Computed values

1. decomposition of surface-bound CF3C(O)CC(CF3)O to surface-bound CF2C(O)CC(CF3)O and fluorine adatom on Ir(211): RPBE//rev-vdW-DF2 activation barrier relative to the adsorbed reactant 1.16 eV
2. the reaction CHNH* → HCN* + H* on Hf/N-terminated HfN(100): optB88-vdW//rev-vdW-DF2 (remark: the same calculation in rev-vdW-DF2 missed its lab check; the program warned about an electronic state) activation barrier relative to the adsorbed reactant 1.38 eV
3. decomposition CH3NHC* → CH2NHC* + H* over Ni-terminated δ-Ni2Si(100), indexed with b < a < c: optB88-vdW//rev-vdW-DF2 (remark: the same calculation in rev-vdW-DF2 missed its lab check) activation barrier relative to the adsorbed reactant 1.07 eV
4. loss of one H atom from adsorbed CH2C to the surface, forming CHC* and H*, on Si-terminated TaSi2(10-12): r2SCAN+rVV10//rev-vdW-DF2 (remark: the same calculation in rev-vdW-DF2 missed its lab check; the surface itself rearranges) activation barrier relative to the adsorbed reactant 1.16 eV
5. *Al(Me-amd)Cl → *Al(Me-amd) + *Cl on Al3Sc(111) (Al/Sc termination), Me-amd: N,N'-dimethylacetamidinate: optB88-vdW//rev-vdW-DF2 (remark: the same calculation in rev-vdW-DF2 missed its lab check) activation barrier relative to the adsorbed reactant 0.32 eV
6. reaction TiCpCl2* → TiCl2* + (Cp)* on N/Ti-terminated TiN(100): RPBE//rev-vdW-DF2 (remark: DFT didn't follow the whole path) activation barrier relative to the adsorbed reactant 1.42 eV
7. surface step SiHF2(ads) → SiHF(ads) + F(ads) on CsCl-structured RuSi(110) with mixed Ru/Si termination: RPBE//rev-vdW-DF2 activation barrier relative to the adsorbed reactant 1.24 eV
8. reaction Al(CH3)3* → Al(CH3)2* + CH3* on Al/Ni-terminated NiAl(110) precovered with 1.2 acac per nm², 1.64 nm² cell, acac: acetylacetonate: r2SCAN+rVV10//rev-vdW-DF2 (remark: the same calculation in rev-vdW-DF2 missed its lab check on clean surfaces' barriers) activation barrier relative to the adsorbed reactant 0.11 eV, E_TS relative to the gas-phase reactant -1.05 eV
9. reaction NiCp2* → Ni(cyclo[CCHCHCHCH])(Cp)* + H* on Ni/Si-terminated NiSi(111) precovered with 1.9 (Cp) per nm², 1.54 nm² cell: rev-vdW-DF2 (remark: this method missed its lab check on clean surfaces' barriers) activation barrier relative to the adsorbed reactant 1.04 eV, coverage-induced shift of the transition-state energy from its clean-surface value, both relative to the gas phase 0.49 eV
10. decomposition of surface-bound RuO(CH2CHCH2) to surface-bound Ru(CH2CHCH2) and oxygen adatom on Ru(0001): rev-vdW-DF2 (remark: this method missed its lab check) activation barrier relative to the adsorbed reactant 0.38 eV
11. loss of one H atom from adsorbed CHC to the surface, forming C2* and H*, on Si-terminated CoSi2(111): rev-vdW-DF2 (remark: this method missed its lab check) activation barrier relative to the adsorbed reactant 1.43 eV
12. the reaction CH2CHCHCHO* → CH2CHCHCO* + H* on Rh(211): rev-vdW-DF2 (remark: this method missed its lab check) activation barrier relative to the adsorbed reactant 0.80 eV